Calculated properties

TaNbB<sub>4</sub> (Pmmm, orthorhombic) by r2SCAN+SOC (remark: doubtful) => density of states within about 0.4 eV of the Fermi level 0.305 states/eV per atom
MoPd<sub>5</sub>Te (P4/mmm, tetragonal) by TM => density of states within about 0.4 eV of the Fermi level 0.933 states/eV per atom
FeCo<sub>3</sub>Ni (Pmm2, orthorhombic), using the IrCo<sub>3</sub>Ni cell parameters by HISS => density of states within about 0.4 eV of the Fermi level 0.288 states/eV per atom, spin polarisation near the Fermi level -0.37 %, largest spin moment on one atom 3.346 μB
SrCo2GeP (Fmm2), Fmm2 order by LDA => density of states within about 0.4 eV of the Fermi level 0.759 states/eV per atom
Ir<sub>6</sub>Cu<sub>3</sub>AlIn<sub>2</sub> (C2/m, monoclinic) by r2SCAN => density of states within about 0.4 eV of the Fermi level 0.924 states/eV per atom, shear modulus (Hill average) 63.56 GPa, Young's modulus (Hill average) 173.8 GPa, Poisson's ratio (Hill average) 0.367, longitudinal speed of sound in a polycrystal 4.440 km/s, transverse speed of sound in a polycrystal 2.034 km/s
Mg<sub>2</sub>CrN<sub>3</sub> (C2/c, monoclinic) by PBEsol => density of states within about 0.4 eV of the Fermi level 0.306 states/eV per atom, spin polarisation near the Fermi level 91.99 %, largest spin moment on one atom 0.914 μB
YIrAgAl5 (C2/m), +2% uniaxial strain along [010] by PBEsol => density of states within about 0.4 eV of the Fermi level 0.346 states/eV per atom, energy relative to the unstrained cell 2.637 meV/atom, uniaxial stress, positive in tension 2.248 GPa
Ba<sub>2</sub>CoAuN<sub>2</sub> (Pmmm, orthorhombic), using the Ba<sub>2</sub>CoCuN<sub>2</sub> cell parameters by r2SCAN => density of states within about 0.4 eV of the Fermi level 0.271 states/eV per atom, largest spin moment on one atom 1.504 μB
Pd<sub>3</sub>Au<sub>2</sub>Al (Cmmm, orthorhombic), -3% (001) biaxial strain, out-of-plane dimension fixed by PBEsol => density of states within about 0.4 eV of the Fermi level 0.300 states/eV per atom, energy relative to the unstrained cell 35.41 meV/atom, mean in-plane stress, positive in tension -13.45 GPa
In<sub>5</sub>H<sub>9</sub> (I4mm, tetragonal) by MN15-L => density of states within about 0.4 eV of the Fermi level 0.188 states/eV per atom
Ba3NbFe2S9 (P-3m1), at 1 GPa by HSE06 => density of states within about 0.4 eV of the Fermi level 0.277 states/eV per atom, spin polarisation near the Fermi level 1.60 %, largest spin moment on one atom 3.943 μB
Hf<sub>4</sub>FeZn<sub>3</sub> (P4/mmm, tetragonal), without spin polarization by r2SCAN => density of states within about 0.4 eV of the Fermi level 0.520 states/eV per atom, energy relative to the ferromagnetic start 274.9 meV per Fe atom